Relaxed structures from a DFT study of these cases:
- a 2-atom Ti cluster on α-cristobalite SiO2(101) with 2.4 OSiMe3 and 2.4 OH per nm²
- a single Ti adatom on α-cristobalite SiO2(101) with 2.4 OSiMe3 and 2.4 OH per nm²
- a 3-atom Ti cluster on α-cristobalite SiO2(101) with 2.4 OSiMe3 and 2.4 OH per nm²
- a 4-atom Ti cluster on α-cristobalite SiO2(101) with 2.4 OSiMe3 and 2.4 OH per nm²
- a 5-atom Ti cluster on α-cristobalite SiO2(101) with 2.4 OSiMe3 and 2.4 OH per nm²
- a 6-atom Ti cluster on α-cristobalite SiO2(101) with 2.4 OSiMe3 and 2.4 OH per nm²

They can include metastable forms and reference structures, such as a clean host or a free molecule. Learned potentials proposed many of the starting structures, and made any amorphous part.

A slab (C12H48O64Si36Ti5), relaxed in r2SCAN+rVV10 with the first 40 atoms held:
165
Lattice="12.8567 0 0 -2.0524 12.6918 0 0 0 30.6" pbc="T T F"
H 7.08 2.814 2
H 3.353 5.987 2
H -0.375 9.16 2
H 8.755 12.333 2
H 1.73 0.184 2.474
H 10.859 3.357 2.474
H 7.132 6.53 2.474
H 3.405 9.703 2.474
O 5.86 1.102 3.332
O 2.133 4.275 3.332
O 11.262 7.448 3.332
O 7.535 10.621 3.332
Si 6.589 2.542 3.355
Si 2.862 5.715 3.355
Si -0.866 8.888 3.355
Si 8.264 12.061 3.355
Si 2.254 0.294 3.843
O 9.266 0.518 3.774
Si 11.383 3.467 3.843
O 5.539 3.691 3.774
Si 7.656 6.64 3.843
O 1.812 6.864 3.774
Si 3.929 9.813 3.843
O 10.942 10.037 3.774
O 0 2.816 3.898
O 9.129 5.989 3.898
O 5.402 9.162 3.898
O 1.675 12.335 3.898
Si 5.232 0.017 4.345
O 2.383 1.84 4.29
Si 1.505 3.19 4.345
O 11.512 5.013 4.29
Si 10.634 6.363 4.345
O 7.785 8.186 4.29
Si 6.907 9.536 4.345
O 4.058 11.358 4.29
O 7.806 2.577 4.414
O 4.078 5.75 4.414
O 0.351 8.923 4.414
O 9.48 12.096 4.414
Si 9.104 1.721 4.846
Si 5.378 4.897 4.838
Si 1.646 8.066 4.839
Si 10.778 11.234 4.845
O 10.413 2.668 4.865
O 6.683 5.848 4.863
O 2.954 9.016 4.866
O -0.777 12.193 4.869
O 5.216 0.637 5.841
O 10.731 6.983 5.829
O 6.933 10.161 5.847
O 1.536 3.791 5.853
O 8.906 1.142 6.339
O 5.191 4.308 6.322
O 1.42 7.46 6.312
O 10.576 10.611 6.321
O 9.772 4.993 7.242
O 5.906 8.208 7.218
Si 10.35 6.5 7.318
Si 6.542 9.686 7.346
O 2.165 11.398 7.306
Si 4.863 0.185 7.356
O 0.592 1.865 7.353
Si 1.204 3.367 7.377
O 7.457 3.838 7.625
O 3.667 6.902 7.581
O 11.131 0.648 7.678
Si 2.174 7.492 7.736
O -0.075 10.054 7.699
Si 9.601 1.159 7.795
Si 5.938 4.351 7.751
Si -1.588 10.599 7.779
O 9.193 7.482 7.865
O 3.798 1.189 8.041
O 0.095 4.348 8.019
O 5.45 10.666 8.027
O 6.219 0.249 8.223
Si 5.114 7.218 8.225
Si 12.612 0.842 8.264
O 2.526 3.446 8.296
Si 8.918 4.08 8.275
O 11.627 6.585 8.296
O 2.263 8.998 8.322
O 7.834 9.684 8.31
Si 1.399 10.373 8.304
O 9.64 2.643 8.441
O 5.953 5.848 8.372
O -1.544 12.115 8.366
O 5.139 3.363 8.727
O 8.794 0.161 8.762
O 1.365 6.558 8.76
Si 9.058 8.772 8.833
O 10.4 9.675 8.77
Si 3.747 2.562 8.893
Si -0.004 5.71 8.893
Si 5.343 12.046 8.872
O 8.865 4.753 9.75
O 4.988 7.862 9.71
O 12.595 1.322 9.842
H 8.553 5.662 9.827
H 4.447 8.656 9.783
O 1.341 10.942 9.812
H 0.533 11.432 10.144
H 11.954 1.961 10.186
O 8.821 8.194 10.307
H 6.432 2.178 10.415
O -0.208 5.367 10.446
H 3.209 5.444 10.415
H 0.101 8.337 10.429
O 5.002 11.75 10.415
O 3.561 2.301 10.467
H 11.218 8.187 10.654
H 8.107 1.783 10.822
H 4.871 4.98 10.799
H 6.14 9.472 11.044
C 7.079 1.781 11.199
C 3.855 5.034 11.197
C -0.679 8.073 11.151
H 4.173 0.158 11.445
H 0.841 3.705 11.546
Ti -1.943 12.497 11.462
H 6.616 6.495 11.631
H 7.362 10.642 11.574
Si 6.665 0.038 11.706
Si 3.325 3.342 11.753
Si -0.352 6.366 11.788
Si 8.182 8.359 11.832
C 6.901 9.675 11.793
H 1.335 2.048 11.881
H -0.625 8.831 11.941
H 7.061 2.474 12.041
H 3.868 5.743 12.025
H 2.715 11.257 12.022
C 2.82 12.345 12.127
C 1.52 3.122 12.167
H 10.253 5.472 12.226
H 2.002 6.995 12.178
H 8.158 5.888 12.262
C 7.45 6.718 12.303
H 10.092 9.705 12.337
Ti 0.249 11.793 12.596
C 11.178 5.551 12.799
C 1.221 6.518 12.772
H 6.413 9.753 12.766
H 11.49 4.529 13.042
C 9.55 8.956 12.966
H 6.66 12.272 13.04
H 5.363 2.797 13.118
H 1.262 3.327 13.214
H 1.613 5.589 13.183
C 5.585 12.327 13.239
H 2.617 12.64 13.163
C 4.288 2.867 13.271
H 7.05 6.76 13.319
H 10.255 8.195 13.303
Ti 11.293 0.368 13.395
Ti 0.927 0.92 13.578
H 1.001 7.188 13.611
H 3.928 1.926 13.698
H 10.97 6.063 13.741
Ti 10.745 11.191 13.734
H 5.284 11.392 13.711
H 9.065 9.441 13.827
H 7.469 0.44 13.962
H 4.114 3.65 14.018

A slab (C12H48O64Si36Ti5, net moment 2 μB), relaxed in r2SCAN+rVV10 with the first 40 atoms held:
165
Lattice="12.8567 0 0 -2.0524 12.6918 0 0 0 30.6" pbc="T T F"
H 7.08 2.814 2
H 3.353 5.987 2
H -0.375 9.16 2
H 8.755 12.333 2
H 1.73 0.184 2.474
H 10.859 3.357 2.474
H 7.132 6.53 2.474
H 3.405 9.703 2.474
O 5.86 1.102 3.332
O 2.133 4.275 3.332
O 11.262 7.448 3.332
O 7.535 10.621 3.332
Si 6.589 2.542 3.355
Si 2.862 5.715 3.355
Si -0.866 8.888 3.355
Si 8.264 12.061 3.355
Si 2.254 0.294 3.843
O 9.266 0.518 3.774
Si 11.383 3.467 3.843
O 5.539 3.691 3.774
Si 7.656 6.64 3.843
O 1.812 6.864 3.774
Si 3.929 9.813 3.843
O 10.942 10.037 3.774
O 0 2.816 3.898
O 9.129 5.989 3.898
O 5.402 9.162 3.898
O 1.675 12.335 3.898
Si 5.232 0.017 4.345
O 2.383 1.84 4.29
Si 1.505 3.19 4.345
O 11.512 5.013 4.29
Si 10.634 6.363 4.345
O 7.785 8.186 4.29
Si 6.907 9.536 4.345
O 4.058 11.358 4.29
O 7.806 2.577 4.414
O 4.078 5.75 4.414
O 0.351 8.923 4.414
O 9.48 12.096 4.414
Si 9.105 1.726 4.834
Si 5.379 4.891 4.841
Si 1.638 8.058 4.846
O 10.415 2.665 4.864
O 6.67 5.858 4.864
O 2.956 8.999 4.853
Si 10.778 11.235 4.857
O -0.772 12.187 4.863
O 5.229 0.699 5.831
O 1.605 3.802 5.82
O 10.697 6.976 5.834
O 6.919 10.189 5.832
O 8.857 1.161 6.317
O 5.224 4.277 6.334
O 1.427 7.47 6.346
O 10.592 10.644 6.351
Si 0.874 3.551 7.231
O 9.237 5.281 7.213
Si 10.106 6.65 7.305
Si 4.713 0.567 7.355
O 0.434 2.006 7.353
O -0.307 4.618 7.378
O 5.619 8.608 7.443
Si 6.438 9.999 7.353
O 1.719 11.965 7.438
O 9.09 7.875 7.648
O 11.027 0.693 7.698
Si 2.093 7.912 7.742
O 2.407 9.5 7.717
Si 9.569 1.366 7.752
Si 5.841 4.541 7.805
Si -1.651 10.771 7.847
O 5.409 11.144 7.821
O 3.795 1.812 7.861
O 3.506 7.053 7.903
O -0.149 10.166 7.892
O 7.237 3.808 8.059
O 6.012 6.131 8.05
O 9.665 2.9 8.226
Si 1.355 10.624 8.245
O 2.1 3.812 8.336
Si 5.052 7.388 8.276
O -1.581 12.299 8.332
O 5.963 0.494 8.379
Si 12.489 0.995 8.354
Si 8.782 4.259 8.396
O 7.686 9.975 8.373
O 11.236 6.526 8.455
O 8.618 0.607 8.81
Si 3.459 3.043 8.826
Si 8.938 9.012 8.769
Si 5.244 12.387 8.838
O 4.733 4.03 8.886
O 10.274 9.915 8.861
Si -0.707 5.077 8.977
O 1.331 7.616 9.124
O 12.328 1.561 9.833
O 8.905 4.931 9.841
O 4.836 7.648 9.896
O 1.451 10.807 9.854
Ti 2.772 6.567 10.171
O 8.613 8.314 10.184
H 2.307 11.011 10.242
Ti 1.333 4.352 10.348
O 2.982 2.757 10.37
O 5.096 11.957 10.393
H 5.518 8.022 10.466
Ti 11.943 3.248 10.629
Ti 0.207 6.748 10.561
H 5.044 0.584 10.749
H 6.797 2.145 10.948
H 8.541 2.356 10.933
Ti 10.442 5.359 10.92
H 7.899 11.46 10.93
H 10.331 0.467 11.063
H 6.197 9.811 11.191
H 1.44 12.683 11.353
C 7.717 1.899 11.482
H 5.574 3.902 11.534
C 7.724 12.348 11.539
Si 7.957 0.055 11.647
C 4.345 0.635 11.583
H 0.418 3.652 11.817
H 7.527 6.097 11.808
Si 8.252 8.447 11.784
Si 3.66 2.324 11.87
H 10.654 3.85 11.935
O 11.563 6.732 11.962
C 6.543 9.187 12.02
H 9.647 10.451 11.963
C 4.837 3.696 12.311
H 5.781 8.434 12.251
H 4.836 0.235 12.469
H 7.671 2.387 12.459
H 4.245 4.605 12.475
C 8.122 6.721 12.481
H 10.522 9.015 12.465
C 9.562 9.525 12.533
H 8.164 12.176 12.524
H 9.072 6.211 12.675
H 1.528 1.543 12.844
H 6.566 9.84 12.894
H 1.099 8.422 13.012
H 4.546 11.235 13.106
C 2.351 2.181 13.172
H 5.374 3.481 13.239
H -0.35 9.404 13.264
C 5.164 12.122 13.254
H 1.93 3.136 13.484
H 7.615 6.75 13.45
H 1.224 5.514 13.587
Si -0.799 6.937 13.553
C 0.191 8.525 13.618
H 9.376 9.786 13.576
H 6.598 0.195 13.729
H 2.818 1.709 14.044
H -0.2 4.581 14.042
H 5.951 11.865 13.967
C 0.29 5.55 14.152
H 9.867 7.754 14.522
H 0.515 8.721 14.644
C 10.611 6.99 14.737
H 10.107 6.021 14.782
H 0.521 5.709 15.21
H 11.012 7.187 15.736

A slab (C12H48O64Si36Ti5, net moment 4 μB), relaxed in r2SCAN+rVV10 with the first 40 atoms held:
165
Lattice="12.8567 0 0 -2.0524 12.6918 0 0 0 30.6" pbc="T T F"
H 7.08 2.814 2
H 3.353 5.987 2
H -0.375 9.16 2
H 8.755 12.333 2
H 1.73 0.184 2.474
H 10.859 3.357 2.474
H 7.132 6.53 2.474
H 3.405 9.703 2.474
O 5.86 1.102 3.332
O 2.133 4.275 3.332
O 11.262 7.448 3.332
O 7.535 10.621 3.332
Si 6.589 2.542 3.355
Si 2.862 5.715 3.355
Si -0.866 8.888 3.355
Si 8.264 12.061 3.355
Si 2.254 0.294 3.843
O 9.266 0.518 3.774
Si 11.383 3.467 3.843
O 5.539 3.691 3.774
Si 7.656 6.64 3.843
O 1.812 6.864 3.774
Si 3.929 9.813 3.843
O 10.942 10.037 3.774
O 0 2.816 3.898
O 9.129 5.989 3.898
O 5.402 9.162 3.898
O 1.675 12.335 3.898
Si 5.232 0.017 4.345
O 2.383 1.84 4.29
Si 1.505 3.19 4.345
O 11.512 5.013 4.29
Si 10.634 6.363 4.345
O 7.785 8.186 4.29
Si 6.907 9.536 4.345
O 4.058 11.358 4.29
O 7.806 2.577 4.414
O 4.078 5.75 4.414
O 0.351 8.923 4.414
O 9.48 12.096 4.414
Si 9.108 1.726 4.849
O 10.41 2.675 4.866
Si 5.368 4.889 4.86
O 6.682 5.839 4.868
Si 1.641 8.064 4.851
O 2.959 9.005 4.867
Si 10.783 11.24 4.859
O -0.771 12.191 4.864
O 5.257 0.643 5.831
O 1.58 3.823 5.793
O 10.711 7.011 5.825
O 6.944 10.116 5.866
O 1.345 7.525 6.342
O 8.915 1.205 6.37
O 5.134 4.343 6.367
O 10.589 10.701 6.372
Si 0.918 3.638 7.24
O 9.314 5.278 7.188
Si 4.624 0.35 7.29
O -0.166 4.84 7.333
Si 10.117 6.695 7.275
O 5.587 8.392 7.309
Si 6.357 9.816 7.339
O 1.899 11.56 7.253
O 0.231 2.178 7.377
O 3.602 1.525 7.696
O 9.057 7.852 7.679
O 3.407 6.981 7.836
O 5.336 10.992 7.765
Si 9.44 1.374 7.89
Si 5.609 4.424 7.908
Si 1.904 7.594 7.85
Si -1.739 10.903 7.896
O 7.144 3.892 7.995
O 10.922 0.814 8.081
O -0.266 10.287 8.075
O 2.246 3.767 8.206
Si 8.666 4.284 8.274
Si 4.886 7.355 8.338
O 5.849 0.353 8.37
O 9.499 2.923 8.392
O 5.722 5.973 8.432
O 1.999 9.12 8.405
Si 1.288 10.6 8.431
O -1.716 12.441 8.359
Si 12.45 1.181 8.49
O 11.231 6.679 8.46
O 7.52 9.789 8.475
O 8.431 0.54 8.834
O 1.045 6.62 8.834
Si 8.893 9.002 8.798
Si 5.116 12.221 8.791
O 4.699 3.555 8.906
Si -0.32 5.524 8.851
O 10.116 10.043 8.852
Si 3.306 2.594 8.975
O 8.755 5.112 9.739
O 4.86 7.977 9.843
O 1.534 11.337 9.832
H 7.937 5.591 9.935
H 4.496 8.864 9.943
O 12.541 1.888 9.958
Ti 1.843 4.686 10.067
O 8.826 8.228 10.245
O 4.944 11.625 10.288
H 1.597 0.231 10.498
Ti 10.62 6.058 10.487
H 0.164 8.09 10.458
H 5.288 1.417 10.632
Ti -0.514 3.887 10.631
Ti 3.37 0.366 10.665
Ti 1.567 2.075 10.83
H 11.323 8.214 10.882
H 6.707 2.055 11.316
H 2.102 6.554 11.285
C -0.527 8.059 11.3
H 6.407 9.852 11.375
C 5.936 1.307 11.526
H 1.207 3.79 11.64
H 9.627 10.747 11.745
Si 8.463 8.568 11.844
Si 4.714 12.335 11.764
H 9.047 0.545 11.897
H 6.018 8.206 11.857
H -0.354 8.967 11.889
O 11.736 5.327 12.072
C 6.687 9.043 12.052
H 2.712 10.958 12.233
O 2.78 1.312 12.34
C 1.722 6.416 12.315
H 5.382 1.646 12.404
H 8.052 6.175 12.382
H 12.581 0.914 12.508
Si -0.148 6.601 12.451
C 9.554 9.937 12.477
C 6.359 12.661 12.576
H 2.116 5.493 12.744
H 9.754 6.548 12.736
C 8.733 6.95 12.744
H 10.567 9.607 12.702
C 3.652 11.17 12.752
H 6.893 11.748 12.84
H 2.184 7.254 12.851
H 4.163 10.214 12.89
H -0.324 11.193 12.898
H 6.531 9.385 13.079
C 0.135 1.301 13.449
H 9.131 10.357 13.394
H 8.279 0.558 13.488
H -0.016 2.384 13.483
Si 1.939 0.827 13.673
H 3.422 11.576 13.74
H 8.497 7.092 13.804
C -0.011 11.659 13.837
H 1 11.317 14.065
H 12.384 0.863 14.247
C -0.507 7.092 14.221
H 11.294 7.329 14.374
H 0.076 7.969 14.513
H -0.674 11.294 14.626
H -0.252 6.277 14.904
H 2.586 2.764 15.057
C 2.641 1.679 15.174
H 3.691 1.413 15.32
H 2.099 1.41 16.084

A slab (C12H48O64Si36Ti5, net moment 2 μB), relaxed in PBEsol with the first 40 atoms held:
165
Lattice="12.8567 0 0 -2.0524 12.6918 0 0 0 30.6" pbc="T T F"
H 7.08 2.814 2
H 3.353 5.987 2
H -0.375 9.16 2
H 8.755 12.333 2
H 1.73 0.184 2.474
H 10.859 3.357 2.474
H 7.132 6.53 2.474
H 3.405 9.703 2.474
O 5.86 1.102 3.332
O 2.133 4.275 3.332
O 11.262 7.448 3.332
O 7.535 10.621 3.332
Si 6.589 2.542 3.355
Si 2.862 5.715 3.355
Si -0.866 8.888 3.355
Si 8.264 12.061 3.355
Si 2.254 0.294 3.843
O 9.266 0.518 3.774
Si 11.383 3.467 3.843
O 5.539 3.691 3.774
Si 7.656 6.64 3.843
O 1.812 6.864 3.774
Si 3.929 9.813 3.843
O 10.942 10.037 3.774
O 0 2.816 3.898
O 9.129 5.989 3.898
O 5.402 9.162 3.898
O 1.675 12.335 3.898
Si 5.232 0.017 4.345
O 2.383 1.84 4.29
Si 1.505 3.19 4.345
O 11.512 5.013 4.29
Si 10.634 6.363 4.345
O 7.785 8.186 4.29
Si 6.907 9.536 4.345
O 4.058 11.358 4.29
O 7.806 2.577 4.414
O 4.078 5.75 4.414
O 0.351 8.923 4.414
O 9.48 12.096 4.414
Si 1.648 8.068 4.845
Si 9.11 1.721 4.856
O 10.418 2.676 4.882
Si 5.38 4.893 4.855
O 6.689 5.847 4.882
O 2.962 9.015 4.882
Si 10.781 11.23 4.863
O -0.775 12.199 4.884
O 10.69 7.009 5.837
O 6.96 10.179 5.842
O 5.26 0.622 5.856
O 1.482 3.775 5.871
O 1.396 7.456 6.318
O 10.593 10.594 6.343
O 8.941 1.143 6.362
O 5.18 4.312 6.355
O 5.816 8.293 7.222
O 9.681 5.074 7.264
Si 10.269 6.583 7.34
Si 6.492 9.76 7.337
Si 4.81 0.263 7.379
Si 1.138 3.463 7.425
O 2.033 11.514 7.367
O 0.496 1.978 7.552
O 3.623 6.881 7.605
O 7.405 3.829 7.716
Si 2.159 7.566 7.741
Si 9.593 1.21 7.845
Si 5.898 4.408 7.808
O -0.087 10.005 7.808
Si -1.584 10.615 7.823
O 11.108 0.632 7.855
O 3.765 1.384 7.909
O 9.107 7.566 7.904
O 5.398 10.806 7.912
O 0.044 4.503 8.026
Si 5.065 7.273 8.236
O 2.469 3.608 8.332
Si 8.883 4.125 8.315
O 2.335 9.087 8.259
O -1.49 12.156 8.334
O 6.103 0.307 8.36
Si 12.607 0.842 8.416
O 9.672 2.716 8.443
O 5.968 5.933 8.37
O 11.53 6.7 8.351
O 7.744 9.771 8.367
Si 1.392 10.428 8.403
O 8.706 0.294 8.831
O 1.29 6.736 8.825
O 10.338 9.739 8.824
Si 3.675 2.668 8.887
O 5.058 3.517 8.859
Si -0.065 5.854 8.923
Si 8.977 8.858 8.887
Si 5.291 12.1 8.89
O 4.916 7.894 9.735
O 8.863 4.765 9.811
H 4.444 8.743 9.801
H 8.519 5.671 9.9
O 1.356 10.914 9.918
O 12.607 1.214 10.05
H 12.14 2.031 10.31
O 3.391 2.242 10.414
O 8.7 8.323 10.387
O 5.096 11.628 10.421
O -0.263 5.534 10.502
H 0.213 8.575 10.478
H 7.538 2.031 10.883
H 11.344 8.41 10.96
H 5.81 1.643 11.071
H 2.428 6.941 11.33
C -0.474 8.293 11.3
Ti 0.069 10.781 11.331
H 4.21 5.162 11.372
C 6.798 1.554 11.547
H 1.007 3.837 11.466
H 6.24 9.793 11.501
H 11.028 10.88 11.534
H 9.727 0.093 11.707
Ti 0.587 0.006 11.82
H 5.491 4.018 11.849
H 7.192 5.862 11.832
Si 0.028 6.559 11.802
Si 3.298 2.906 11.937
H 5.616 8.182 11.914
Si 8.082 8.169 11.924
Si 5.212 12.471 11.872
C 4.465 4.351 12.072
C 6.401 8.915 12.144
H 8.938 5.807 12.18
C 1.829 6.733 12.231
H -0.272 8.906 12.249
C 1.519 3.313 12.286
H 3.753 0.627 12.427
C 8.01 6.365 12.373
H 6.789 2.128 12.488
H 0.971 2.367 12.546
C 6.972 12.451 12.489
H 3.051 11.486 12.627
H 2.26 5.861 12.74
H 9.229 10.16 12.711
H 7.302 11.462 12.837
H 1.925 7.607 12.9
H 10.804 5.951 13.027
H 10.274 8.653 12.958
C 3.75 1.517 13.117
H 4.452 4.767 13.092
C 9.261 9.092 13.058
C 4.066 11.606 13.06
H 1.438 3.926 13.2
C 11.883 5.938 13.239
H 6.291 9.232 13.194
H 9.13 0.454 13.339
H 4.439 10.596 13.29
H 7.779 6.279 13.449
H -0.696 4.904 13.499
Ti -1.711 10.716 13.506
Ti 0.375 12.136 13.533
H 4.722 1.588 13.628
H 2.912 1.483 13.871
H 3.985 12.158 14.011
H -0.79 6.571 14.124
H 8.927 9.038 14.107
Ti 0.111 0.21 14.295

A slab (C12H48O64Si36Ti5), relaxed in rev-vdW-DF2 with the first 40 atoms held:
165
Lattice="12.8567 0 0 -2.0524 12.6918 0 0 0 30.6" pbc="T T F"
H 7.08 2.814 2
H 3.353 5.987 2
H -0.375 9.16 2
H 8.755 12.333 2
H 1.73 0.184 2.474
H 10.859 3.357 2.474
H 7.132 6.53 2.474
H 3.405 9.703 2.474
O 5.86 1.102 3.332
O 2.133 4.275 3.332
O 11.262 7.448 3.332
O 7.535 10.621 3.332
Si 6.589 2.542 3.355
Si 2.862 5.715 3.355
Si -0.866 8.888 3.355
Si 8.264 12.061 3.355
Si 2.254 0.294 3.843
O 9.266 0.518 3.774
Si 11.383 3.467 3.843
O 5.539 3.691 3.774
Si 7.656 6.64 3.843
O 1.812 6.864 3.774
Si 3.929 9.813 3.843
O 10.942 10.037 3.774
O 0 2.816 3.898
O 9.129 5.989 3.898
O 5.402 9.162 3.898
O 1.675 12.335 3.898
Si 5.232 0.017 4.345
O 2.383 1.84 4.29
Si 1.505 3.19 4.345
O 11.512 5.013 4.29
Si 10.634 6.363 4.345
O 7.785 8.186 4.29
Si 6.907 9.536 4.345
O 4.058 11.358 4.29
O 7.806 2.577 4.414
O 4.078 5.75 4.414
O 0.351 8.923 4.414
O 9.48 12.096 4.414
Si 9.11 1.718 4.861
O 10.419 2.676 4.891
Si 5.378 4.891 4.857
O 6.69 5.847 4.891
Si 1.648 8.065 4.854
O 2.963 9.019 4.893
Si 10.779 11.227 4.871
O -0.77 12.194 4.895
O 10.688 7.016 5.838
O 6.943 10.194 5.839
O 5.238 0.618 5.863
O 1.508 3.78 5.871
O 5.165 4.288 6.345
O 1.405 7.461 6.335
O 8.934 1.117 6.357
O 10.58 10.583 6.352
O 9.631 5.083 7.249
O 5.791 8.288 7.202
Si 10.236 6.59 7.337
Si 6.449 9.769 7.327
Si 4.773 0.265 7.384
Si 1.118 3.442 7.414
O 1.99 11.502 7.385
O 0.485 1.945 7.497
O 7.397 3.764 7.702
O 3.619 6.864 7.667
Si 9.596 1.181 7.839
Si 5.899 4.373 7.793
Si 2.141 7.526 7.778
Si -1.627 10.606 7.848
O 11.107 0.58 7.854
O 3.704 1.362 7.921
O 9.079 7.6 7.877
O -0.131 9.965 7.86
O 5.328 10.8 7.896
O -0.013 4.472 7.966
Si 5.091 7.252 8.245
Si 8.874 4.096 8.301
O 6.001 5.909 8.336
O 2.293 9.054 8.336
O 6.056 0.309 8.377
Si 12.608 0.834 8.414
O 9.697 2.7 8.419
O 2.417 3.587 8.377
O 11.489 6.676 8.366
O 7.689 9.798 8.372
Si 1.357 10.39 8.388
O -1.467 12.145 8.355
O 8.681 0.274 8.811
O 5.037 3.498 8.837
O 1.251 6.677 8.823
Si 3.649 2.657 8.909
Si -0.112 5.793 8.913
Si 8.916 8.869 8.893
O 10.275 9.769 8.86
Si 5.255 12.094 8.888
O 8.838 4.734 9.803
O 5.012 7.863 9.755
H 8.428 5.609 9.912
H 4.571 8.721 9.88
O 12.636 1.203 10.039
O 1.342 10.905 9.954
H 0.852 11.799 10.235
H 12.173 1.996 10.371
O 3.443 2.231 10.448
O 8.599 8.3 10.369
H -0.29 8.559 10.384
O 5.068 11.645 10.429
O -0.285 5.412 10.479
H 7.761 2.094 10.738
H 10.961 7.994 10.868
H 6.036 1.754 11.018
H 4.229 5.278 11.113
H 2.265 7.167 11.214
C -0.859 8.096 11.209
H 9.89 0.011 11.251
C 7.043 1.654 11.448
H 1.216 4.016 11.492
H 5.6 4.226 11.544
H 6.148 9.733 11.596
C 4.582 4.525 11.834
Si -0.077 6.496 11.764
Ti -1.384 12.569 11.831
Si 5.425 12.561 11.814
Si 3.455 3.032 11.926
Ti 0.214 10.61 11.894
H 7.282 5.875 12.005
Si 8.101 8.212 11.965
C 1.711 6.918 12.131
H 5.634 8.097 12.059
H -0.894 8.777 12.11
H 9.052 5.894 12.175
C 6.384 8.876 12.241
C 7.259 12.455 12.154
C 1.698 3.467 12.311
H 9.77 10.001 12.29
H 7.09 2.258 12.368
H 1.129 2.527 12.496
C 8.127 6.414 12.46
H 7.582 11.465 12.5
H 4.122 0.814 12.698
H 2.264 6.136 12.665
H 4.636 5.01 12.823
H 1.704 7.818 12.776
H 9.605 0.486 12.934
H 3.353 11.7 12.901
C 9.329 9.223 12.984
H 10.845 5.686 13.114
C 4.061 1.8 13.209
H 1.626 4.057 13.237
C 4.408 11.835 13.201
C -0.93 5.791 13.264
H 6.298 9.199 13.291
H 10.133 8.566 13.365
H -0.535 4.799 13.526
H 4.787 10.847 13.499
H 5.052 2.011 13.635
H 8.013 6.329 13.553
Ti -1.637 10.777 13.697
Ti 0.394 12.322 13.676
H 8.823 9.713 13.833
H 3.328 1.776 14.048
H -0.767 6.461 14.125
H 4.433 12.486 14.089
Ti 0.115 0.497 14.183
